Calculated properties

compound, space group, theory, result
Y2As, Pnma, r2SCAN+rVV10, mean Bader charge (Y) 1.06 e; mean Bader charge (As) -2.12 e
trigonal LiSrCeCl6, No. 163, r2SCAN+U shifted to the HSE06 gap, onset of direct absorption at 1 per μm 6.25 eV; theoretical onset above band gap 1.42 eV; onset of direct absorption at 10 per μm 7.80 eV; direct absorption at 589 nm 0.00 per μm; efficiency of an ideal solar cell 0.5 μm thick by direct absorption 0.0 %